{"compound": "yavapaiite-type BaHfP2O8", "system": "+1.5% uniaxial strain along [001]", "method": "DFT-PBEsol", "lowest q = 0 optical phonon frequency ν_opt (minus sign if imaginary) [cm⁻¹]": 22.75, "average high-frequency dielectric constant": 3.023, "zero-frequency electronic refractive index (directional average)": 1.739}